Computed values

Within r2SCAN+rVV10, InErCaCl₆ (P3̄1c) is found to have a hole eff. mass (ab plane) of 1.2 m₀ and a hole effective mass along the c axis of 0.87 m₀. K2CuF4 (Cmce) was studied in DFT (r2SCAN), where its m_h* (∥ b) equals 3.0 m₀ and its hole effective mass along the c axis equals 3.0 m₀. BiPbNa₂Cl₈ (P2/m) was studied in r2SCAN+rVV10, where its V/N equals 27.6 Å³/atom. NpPbTlBr₆ (P3̄1c) was studied in r2SCAN+U, where its distance to the convex hull equals 38 meV/atom and its mass per unit volume equals 5.21 g/cc. Cu₂Se₃ (Fdd2) was studied in DFT (r2SCAN), where its reflectivity for light of wavelength 450 nm equals 41 %, its reflectivity for light of wavelength 550 nm equals 40 %, its reflectivity for light of wavelength 633 nm equals 43 % and its reflectivity for light of wavelength 650 nm equals 43 %. Ti2MnIr2CuGa2 (P-4m2) was studied in DFT (r2SCAN), where its maximum integrated spin magnetization within an atomic sphere equals 3.45 μB. wurtzite AlN (P6₃mc) was studied in DFT (r2SCAN), where its electron density-of-states effective mass equals 0.31 m₀, its conduction-band effective DOS at 300 K equals 4.3e+18 cm^-3, its energy separation between the two lowest conduction bands equals 2.56 eV, its m_h* equals 1.0 m₀, its DOS effective mass m*_DOS (holes) equals 1.8 m₀ and its valence band effective density of states N_v at 300 K equals 5.9e+19 cm^-3. Within DFT (r2SCAN), VLi₂HO₂ (P3̄m1) is found to have a magnetic moment per atom of 0.00 Bohr magnetons per atom. Within DFT (r2SCAN), SnAgCa₃ (Cmcm) is found to have an unscreened Drude ħω_p of 2.81 eV, a smallest principal Drude plasma energy ħω_p of 2.24 eV, a lowest volume plasmon energy E_p of 10.57 eV, a plasmonic figure of merit −ε′/ε″ at 633 nm of 0.68, a total solar absorptance of an opaque surface of 42 % and a visible transmittance T_vis at a film thickness of 10 nm of 43 %. NaNbSeS (P63mc) was studied in DFT (r2SCAN), where its nearest-neighbour bond length d(Nb–S) equals 2.53 Å, its nearest-neighbour bond length d(Nb–Se) equals 2.62 Å and its nearest-neighbour bond length d(Na–S) equals 2.80 Å. Within r2SCAN+rVV10, TlBeGaCl4 (P21/m) is found to have a hole effective mass m_h* at 6° from [100] of 0.54 m₀, an effective mass of holes at 6° to the ab-plane normal of 2.9 m₀ and a m_h* (∥ b) of 5.2 m₀. Within DFT (r2SCAN), Ga₃Er₅ (P6₃/mcm) is found to have a net moment of the non-4f electrons of 0.83 μB per formula unit, a non-4f contribution to the magnetisation of 0.048 T and a degree of spin polarisation at the Fermi energy in per cent (4f moments omitted) of 1. UNa₃F₈ (I4/mmm) was studied in hybrid DFT (HSE06), where its max. abs. magnetic moment per U atom (within atomic spheres) equals 0.87 μB. Within r2SCAN+rVV10, RhCoSe₄ (P2/m) is found to have a Co 3d contribution to N(E_F) in states per eV per Co atom of 0.80, a Rh 4d contribution to N(E_F) in states per eV per Rh atom of 0.55 and a Se 4p contribution to N(E_F) in states per eV per Se atom of 0.63. Within r2SCAN+rVV10, AuO (P2₁/c) is found to have a V/N of 14.5 Å³/atom. Within DFT (r2SCAN), PdIrY₂Si₄ (Amm2) is found to have an electric field gradient V_zz at Pd of -1.90 ×10²¹ V/m², a quadrupole asymmetry parameter for palladium of 0.67, a modulus of the palladium nuclear quadrupole coupling e²Qq/h of 30.3 MHz and a highest zero-field quadrupole resonance frequency of the Pd nuclei of 8.45 MHz.